Formula	Symmetry	Case	Theory	Remark	Mean distance to the nearest neighbour [Å]	Distance between the film's outermost nuclei [Å]	Shortest distance between two atoms [Å]
Bi2SnMg	R3m	(11-20) facet, 4.8 Å thin film	GGA-PBE	-	2.864	3.556	2.849
Cr2WNbN2	P4mm	(110) facet, 8.5 Å thin film	GGA-PBE	doubtful	2.029	6.901	1.950